Co2 O5 Y2 (space group P42/m, tetragonal) was studied in HSE06 hybrid DFT, where its magnetic moment equals 0.22 μB/atom. Mn1 Se3 Ta1 (space group P21/m, monoclinic) (under 4 GPa pressure) was studied in r2SCAN+rVV10, where its magnetic moment equals 0.00 μB/atom. Within GGA-PBEsol, Co3 Ni1 (space group P63/mmc, hexagonal) (uniaxial [1-100] strain of -2.4%, laterally clamped) is found to have a magnetic moment of 1.35 μB/atom. Mn1 O8 Sn2 Ta1 (space group Imm2, orthorhombic) was studied in HSE06 hybrid DFT, where its magnetic moment equals 0.33 μB/atom. Within HSE12s, Ag3 Mn1 Ni12 (space group P4/mmm, tetragonal) (remark: doubtful: the cells may be in different spin or electronic states, so their differences needn't come from the stated change) is found to have a magnetic moment of 0.92 μB/atom. Li6 Ti1 Y2 (space group P6/mmm, hexagonal) was studied in r2SCAN meta-GGA, where its magnetic moment equals 0.18 μB/atom. Within HSE06 hybrid DFT, Na3PuO4 (space group Fmmm) (+3.6% biaxial strain in the (001) plane) is found to have a magnetic moment of 0.38 μB/atom. Within r2SCAN-L, Ba1 Ca1 Mn1 O4 (space group I4mm, tetragonal) (+1.5% uniaxial deformation along [001]) is found to have a magnetic moment of 0.00 μB/atom. Within GGA-PBEsol, Cr1 Pt12 Sn3 (space group P4/mmm, tetragonal) (at the lattice parameters of CrNi12Sn3) is found to have a magnetic moment of 0.17 μB/atom. Within DFT-LDA, MnI3 (space group P63/mcm) (spins up-up-down-down) is found to have a magnetic moment of 0.00 μB/atom. Within SOGGA11, Ag4 Ce1 In2 Y1 (space group P4/mmm, tetragonal) (remark: doubtful) is found to have a magnetic moment of 0.07 μB/atom. Within vdW-DF-C09, Hf1 Mn1 Te4 (space group P-3m1, trigonal) is found to have a magnetic moment of 0.50 μB/atom.